DFT results

When Pb incorporated on the Mg sublattice (Pb_Mg) in MgYPd2 intermetallic in P4/mmm, #123 (1 out of 8) is calculated with r²SCAN, the DOS near EF (about ±0.4 eV) is 0.408 states/eV per atom.